Calculated properties

crystal  system  method  remark  Ni-N distance at the transition state (a bond that the reaction breaks, longer of two) [Å]  lower bound on the transition state's imaginary frequency [cm-1]
α-cristobalite SiO2(101) surface with a single-silanol density of 4.9 nm⁻²  reaction O-Ni(iPr-amd)* + H2O + H2O → O-Ni(OH)* + HiPr-amd + H2O (co-reactant's ligand exchange; following O-H* + Ni(iPr-amd)2 → O-Ni(iPr-amd)* + HiPr-amd; the grafted Ni is bonded to one O and one OH of the surface; iPr-amd = N,N'-diisopropylacetamidinato), surface cell area 1.63 nm²  r2SCAN+rVV10  the reference surface isn't in its lowest form; the reference surface relaxed to a lower form  2.11  1040